V2MnBC2 (space group Cmcm, #63) / PBE / average volume per atom 8.7 Å^3/atom
TbMgIn (space group P-62m, #189) / PBE / ΔH_f -0.41 eV/atom